Calculated properties

Ga2AlPAs2 in I-4m2, As(P)^0, supercell size: 30 atoms / HSE06@PBE / calculated largest energy gap near the Fermi level: 2.073 eV / calculated energy gap between occupied and unoccupied states: 2.073 eV